B3LYP-D4/C-PCM with 12 explicit outer waters predicts that [PtCl2(H2O)2] in aqueous solution (square planar, singlet) has a mean Pt–Cl bond distance of 2.314 Å, an average platinum–water bond length of 2.072 Å, a number of H-bonds donated to outer-shell waters of 4 and a hydrogen-bond number N_HB (donor: outer waters, acceptor: solute) of 3.

B3LYP-D4/C-PCM with 12 explicit outer waters predicts that the [PtCl3(OH)]²⁻ anion in water (square planar, singlet) has a mean Pt–Cl bond distance of 2.355 Å, an average platinum–hydroxide bond distance of 2.041 Å, a number of H-bonds donated to outer-shell waters of 0.00 and a hydrogen-bond number N_HB (donor: outer waters, acceptor: solute) of 6.